DFT results

| Formula | Space group | Case | Method | Remark | Result |
|---|---|---|---|---|---|
| half-Heusler TaIrGe | - | +1% (110) biaxial strain | PBEsol | - | wavenumber of the lowest-lying optical phonon at the Brillouin zone centre (negative if imaginary) 174.6 cm⁻¹; average ε_∞ 18.55; static refractive index n(0) averaged over directions 4.307 |
| NaGaIn2Br6 | R-3 | - | PBEsol | - | static k value 16.3 |
| L10 NiPd | - | - | PBEsol | - | net spin moment 0.51 μB/atom |
| PdNi2Al | P4/mmm, #123 | -0.5% strain applied along the [001] axis | HISS | doubtful: the cell isn't fully relaxed | cell volume per atom 12.9 Å³ per atom |